crystal, space group, system, functional, result
CuNbO3, C2/m, "+2% biaxial strain in the (001) plane, other dimensions held", MACE-MPA-0+D3(BJ) (machine-learned potential), ΔE vs. the undeformed cell 4.743 meV atom⁻¹; mean in-plane stress (negative in compression) 2.740 GPa
GeSi3, P3m1, at 4 GPa, B1WC, calculated smallest valence-to-conduction band gap at the same k-point 1.608 eV
AgBeO₄V, I4̄, -, r2SCAN+D3(BJ), electron effective mass m* 1.96 m0
TlHI2, C2/c, -, r2SCAN+rVV10, calculated density 5.228 g cm⁻³; average nearest-neighbor distance 2.197 angstrom; a-axis lattice constant 10.70 angstrom; b 5.876 angstrom; c 10.25 angstrom; cell angle beta (conventional cell) 115.0 deg
SiSn, Pmna, -, LDA, D(E) averaged from about 0.2 eV below to about 0.2 eV above E_F 0.074 states/eV per atom
HfPt2O6, P-31m, -, GGA-PBEsol, static dielectric constant ε_0 17
Al₄AsN₂P, I4̄, -, PET-OMat-S (machine-learned potential), atomic volume 15 Å³/atom
Si2SeS2, Cc, -, LDA+SOC, electron effective mass m* 1.24 m0